We ran r2SCAN+rVV10 on In$_3$TeSe$_3$ [R$\bar{3}$, no. 148] and found that its shear modulus μ is 15 GPa and its elastic modulus (E) is 40 GPa.

When CsTb$_7$Ni$_4$Cu$_{12}$Si$_{14}$Sb$_2$ [P4mm, no. 99] is calculated with r2SCAN (remark: 4f moments left out), the net magnetic moment μ is 0.00 μB per atom.

When PrNiRhAs$_2$ [P4/nmm, no. 129] is calculated with r2SCAN, the D$_{calc}$ is 8.65 g/cm^3, the energy relative to the most stable decomposition products is -5 meV atom⁻¹ and the density of states at the Fermi level is 0.26 per eV per atom.

When LiTl2In3F12 [R-3m] is calculated with r2SCAN, the K$_0$ is 25 GPa.

We ran PBEsol ΔSCF on Gd$_3$Al$_5$O$_{12}$ [Ia$\bar{3}$d, no. 230] and found that its Stokes shift of the Ce³⁺ emission is 0.29 eV.

We ran the study of a defect (r2SCAN, against HSE06's band edges, with one trapped carrier's self-interaction removed) on Li$_\text{Mg}$ in chalcopyrite MgSiAs$_2$ [I$\bar{4}$2d, no. 122] and found that its defect formation energy for a midgap Fermi level, minimized over the allowed atomic chemical potentials is 0.34 eV.

We ran r2SCAN+rVV10 on As6S5 [P1] and found that its D$_{calc}$ is 3.59 g/cm^3, its energy relative to the most stable decomposition products is 33 meV atom⁻¹ and its cohesive energy of the solid is 3.18 eV per atom.

When ZnBeAlPN$_4$ [I$\bar{4}$, no. 82] is calculated with r2SCAN, the clamped-ion permittivity ε$_∞$ computed with the r2SCAN functional is 4.60.